First-principles data

Task: estimate the PBEsol result for a neutral Ga-on-As antisite (site 4 of 7) in In7GaPAs7 (space group P1) (32-atom cell, from the pure elements) (remark: doubtful).
Answer: formation energy 1.58 eV

Q: What does PBEsol give for a neutral carbon vacancy (V<sub>C</sub>) (site 1 of 3) in Hf<sub>4</sub>TaC<sub>5</sub> (space group R-3m, No. 166) (30-site supercell, all Δμ = 0 relative to the elemental phases) (remark: doubtful)?
A: The formation energy is 1.32 eV.

Task: estimate the AM05 result for a neutral lanthanum vacancy (V<sub>La</sub>) (site 1 of 3) in SrLa<sub>3</sub>Au<sub>4</sub> (space group P4/mmm, No. 123) (32-site supercell, all Δμ = 0 relative to the elemental phases) (remark: doubtful: it includes the strain energy of another functional's geometry).
Answer: formation energy 2.14 eV

Task: estimate the PBEsol+D3(BJ) result for a neutral I vacancy in K2TeBr4I2 (space group C2/m) (36-atom cell, from the pure elements) (remark: doubtful: it includes the strain energy of another functional's geometry).
Answer: formation energy 2.04 eV

Q: What does r2SCAN give for a neutral interstitial boron atom (B<sub>i</sub>) in SrGa<sub>6</sub> (space group P4/mmm, No. 123) (supercell of 28 atoms, under gallium-rich conditions) (remark: doubtful: it includes the strain energy of another functional's geometry)?
A: The formation energy is 3.38 eV.

Q: What does PBEsol give for a neutral magnesium vacancy (V<sub>Mg</sub>) (site 1 of 4) in ordered Ba<sub>0.75</sub>Sr<sub>0.25</sub>Mg<sub>2</sub> (space group P3m1, No. 156) (36-site supercell, all Δμ = 0 relative to the elemental phases)?
A: The formation energy is 0.98 eV.

Task: estimate the r2SCAN+D3(BJ)-ATM+SOC result for a neutral carbon vacancy (V<sub>C</sub>) (next to 4 Ti and 2 W) in WTiC<sub>2</sub> (space group Pmm2, No. 25) (32-site supercell, all Δμ = 0 relative to the elemental phases) (remark: doubtful: it includes the strain energy of another functional's geometry).
Answer: formation energy 0.58 eV

Task: estimate the PBEsol result for a neutral vanadium vacancy (Vac<sub>V</sub>) in V<sub>2</sub>PdCu (space group P4/mmm, No. 123) (32-site supercell, all Δμ = 0 relative to the elemental phases).
Answer: formation energy 1.74 eV

Task: estimate the MACE-MPA-0+D3(BJ) (machine-learned potential) result for a neutral aluminum vacancy (V<sub>Al</sub>) (site 1 of 2) in ScAl<sub>5</sub>N<sub>6</sub> (space group P31m, No. 157) (36-site supercell, all Δμ = 0 relative to the elemental phases).
Answer: formation energy 7.60 eV

Q: What does r2SCAN give for neutral antisite lanthanum on the gold sublattice (La<sub>Au</sub>) (site 1 of 3) in La<sub>2</sub>Au<sub>4</sub>GaSi<sub>3</sub> (space group P-4m2, No. 115) (30-site supercell, all Δμ = 0 relative to the elemental phases)?
A: The formation energy is 1.65 eV.

Q: What does PBEsol give for a neutral interstitial nitrogen atom (N<sub>i</sub>) in HfPt<sub>6</sub>Ga (space group P4/mmm, No. 123) (32-site supercell, all Δμ = 0 relative to the elemental phases)?
A: The formation energy is 2.73 eV.

Q: What does r2SCAN give for a neutral selenium vacancy (V<sub>Se</sub>) (6-fold site) in CaY<sub>6</sub>Se<sub>8</sub> (space group Fm-3m, No. 225) (60-site supercell, all Δμ = 0 relative to the elemental phases) (remark: doubtful)?
A: The formation energy is 4.16 eV.